- short-circuited TaN(111)/Al₀.₆₇Sc₀.₃₃N(0001)/TaN(111) capacitor with a wurtzite film and Ta-terminated electrodes, 8 cation planes thick, ordered alloy with zigzag chains of the rarer cation, rock-salt TaN strained to fit the film, abrupt single-domain model, polarized from bottom to top, with one N moved from the film's outermost layer into the electrode at the top interface, one per 55 Å², neutral cell, planes counted from the interface that the polarization points away from: r2SCAN+rVV10 (remark: not checked against measurements; the electrode is strained by up to 5.4%; an electrode reconstructed; the defect may be spread over several sites) local density of states at the Fermi energy in cation plane 1 0.033 per eV per cation, local density of states at the Fermi energy in cation plane 2 0.0026 per eV per cation, local density of states at the Fermi energy in cation plane 3 0.00043 per eV per cation, local density of states at the Fermi energy in cation plane 4 0.00011 per eV per cation, local density of states at the Fermi energy in cation plane 5 0.00037 per eV per cation, local density of states at the Fermi energy in cation plane 6 0.0037 per eV per cation